| compound | symmetry | functional | colour parameter L* | CIELAB a* | CIELAB b* (+ yellow, − blue) | CIE 1976 a,b chroma |
|---|---|---|---|---|---|---|
| ThHg2 | P63/mmc | r²SCAN | 82 | -1 | 11 | 11 |